Simulation summary

* HfO$_2$($\bar{1}$11) (monoclinic, hydroxylated, terminal OH 2.3/nm², bridging OH 2.3/nm²), band of the antisymmetric C-H stretch of CH3 bonded to O (6 modes per cell) at the reacting site after the step O-H* + Hf(OMe)4 → O-Hf(OMe)3* + MeOH, 1.3 nm² supercell: r2SCAN+rVV10 (remark: such values missed their lab check in r2SCAN+rVV10; the product may have lower forms) harmonic wavenumber (intensity-weighted mean) 3060 cm-1, anharmonic wavenumber (Morse estimate) 2928 cm-1, harmonic wavenumber with D in place of H 2270 cm-1
* alpha-quartz SiO$_2$, C substituting for O next to a H interstitial defect, charge -1, C1 symmetry, local vibrational mode: the 2nd highest of 2, a bend or wag of H across its bond to C, in a phonon gap: r2SCAN (remark: its lab check passed, but had no case like this) harmonic wavenumber 927 cm-1, harmonic wavenumber (¹³C in place of ¹²C at the defect's C) 926 cm-1